Si: silicon with 2 Pt and 2 H added, in charge state −2, structure 2c0b57
functional: PBEsol
energy from the start: -0.49 eV